Simulation summary

According to r²SCAN, an P atom on the Si site of a Si dangling bond backed by three N, near the interface of Si3N4 on the polar faces of Al0.25Ga0.75N (1.0 Å into the amorphous Si3N4 from interface 2, the N face, (000-1), of Al0.25Ga0.75N against Si3N4) (remark: one site in one model; a metastable level in HSE06; the same calculation in HSE06 missed its lab check) has an energy of the +1/0 transition level relative to the valence-band edge of Al0.25Ga0.75N of 1.09 eV.